Simulation summary

formula	space group	case	functional	calculated width of the largest electronic gap close to EF [eV]	calculated highest occupied to lowest unoccupied eigenvalue gap [eV]
copper zinc tin sulphide (Cu2ZnSnS4)	I-42m, #121	substitutional O on the S site, 1 in 16	hybrid DFT (HSE06)	0.982	0.982